BeMoO$_4$ in I-4, #82; r²SCAN; formation energy -2.36 eV/atom
Al$_{31}$As$_{31}$CuI in R3m, #160, compare: mixture; DFT-LDA; volume in LDA 22.41 Å³ per atom; formation energy in LDA -0.440 eV per atom